Crystal; Space group; Case; Functional; Remark; Result
silicon; Fd-3m; Si-site Mn at a perfect (undissociated) screw dislocation, Burgers vector 1/2⟨110⟩, line along ⟨110⟩, core structure: glide set, reconstructed with a double period, one defect per 15.4 Å of line; HSE06 on r2SCAN geometries; the same calculation in r2SCAN missed its lab check; "defect–dislocation binding energy at E_F = E_V + 0.22 eV, positive for attraction 1.48 eV; defect–dislocation binding energy at E_F = E_V + 0.95 eV, positive for attraction 1.19 eV"
silicon carbide; F-43m; interstitial fluorine at the 90° Shockley partial with an carbon core, Burgers vector 1/6⟨112⟩, line along ⟨110⟩, glide plane (111), core structure: glide set, with the double-period reconstruction, one defect per 12.3 Å of line; dielectric-dependent r2SCAN hybrid on r2SCAN geometries; the same calculation in r2SCAN missed its lab check in Si; binding energy to the dislocation (positive = attractive) for a mid-gap Fermi level, charge state 0 at the core and +1 in the bulk 3.26 eV
gallium arsenide; F-43m; H_i at the As-terminated core of the Lomer dislocation, Burgers vector 1/2⟨110⟩, line along ⟨110⟩, glide plane (001), core structure: 5/7 ring, one defect per 16.0 Å of line; HSE06 on r2SCAN geometries; "the same calculation in r2SCAN missed its lab check in Si; may be much too strong, as the cell's other dislocations add to the shear; includes the potential of a charged line, which depends on the cell; the crystal between the cell's cores is strongly sheared"; "defect–dislocation binding energy (>0 attractive), Fermi level 47% up the band gap, core charge -1, bulk charge +1 0.86 eV; E_b to the dislocation (q = +1, E_b > 0 attractive) 0.39 eV; E_b to the dislocation (q = -1, E_b > 0 attractive) 1.41 eV"
gallium nitride; P6_3mc; substitutional Cr on the Ga site at a pure-edge threading dislocation (b = a), Burgers vector 1/3⟨11-20⟩, line along [0001], glide plane (1-100), core structure: 8 ring, one defect per 10.4 Å of line; r²SCAN; "this method missed its lab check in Si; the clean core has a lower form, which was corrected for"; "binding energy to the dislocation (positive = attractive) for a mid-gap Fermi level, charge state 0 at the core and +1 in the bulk 0.81 eV; E_b to the dislocation (q = +1, E_b > 0 attractive) 0.87 eV; E_b to the dislocation (q = 0, E_b > 0 attractive) 1.44 eV"
indium phosphide; F-43m; P-site As at the 30° In-core Shockley partial, Burgers vector 1/6⟨112⟩, line along ⟨110⟩, glide plane (111), core structure: glide set, with its core atoms paired along the line, one defect per 16.7 Å of line; r²SCAN; this method missed its lab check in Si; E_b to the dislocation (q = 0, E_b > 0 attractive) 0.10 eV